DFT results

bare W(110), surface W atom (bonded to 10 W, and to C of the adsorbate; 0.1 Å above the adsorbate-free surface's top heavy atom; one of 2 alike) beside intact adsorbed 3-hexyne, coverage 0.88 per nm² / PBEsol ΔSCF on r2SCAN+rVV10 geometries (remark: its lab check passed, but had no case like this) / W 4f7/2 binding energy (referenced to the Fermi level, calibrated to one measured line): 31.34 eV / tungsten 4f7/2 core-electron binding energy shift (ΔCEBE) from the same level in the substrate: -0.05 eV